Simulation summary

(101)-oriented BaCaSb<sub>3</sub> surface (space group Pnna) by DFT (r2SCAN) (remark: on (101), N next to Ba and Ca, H to Ba and Sb) => ΔE‡_diss(NH<sub>3</sub>*, r²SCAN) 1.28 eV, E<sub>a</sub>(NH<sub>3</sub>(g) dissociative adsorption, r2SCAN) 0.40 eV, transition-state energy E<sub>TS</sub> for dissociative adsorption of NH<sub>3</sub> (r²SCAN) 0.401 eV
Ge<sub>2</sub>SiO<sub>6</sub> (space group Ibam) by DFT (r2SCAN) => ρ<sub>calc</sub> 3.30 g/cc, formation energy ΔE<sub>cp</sub> relative to the most competing phases 76 meV/atom, crystal binding energy relative to isolated atoms 5.42 eV/atom
BaAl2Sb2O7 (space group R32) by r2SCAN+rVV10 => self-trapped hole level depth 2.06 eV, hole self-trapping energy 0.66 eV
(0001)-oriented LaAg<sub>3</sub>S<sub>3</sub> surface (space group R-3) by DFT (r2SCAN) => surface energy 0.26 J/m^2
Sc4Co3Pt (space group Pmmm) by DFT (r2SCAN) => rigidity modulus 66 GPa, Young's modulus 165 GPa
CuGe<sub>12</sub>Si<sub>16</sub>P<sub>3</sub> (space group P1) by the study of doping limits (r2SCAN, against HSE06's band edges) => n-type Fermi-level limit below E<sub>C</sub> 1.09 eV, p-type pinning energy relative to the VBM 0.38 eV
Mg<sub>3</sub>HgS<sub>4</sub> (space group P-43m) by DFT (r2SCAN) => formation energy -1.28 eV/atom
AgSb7Te16F48 (space group P1) by r2SCAN+rVV10 => ρ<sub>calc</sub> 5.06 g/cc, formation energy ΔE<sub>cp</sub> relative to the most competing phases 108 meV/atom, crystal binding energy relative to isolated atoms 3.40 eV/atom